Calculated properties

At the PBE+D3(BJ) level, a sheet of MoReS4 (Cm) (1 layer) shows a density of states within about 0.2 eV of the Fermi level of 0.510 states/eV per atom.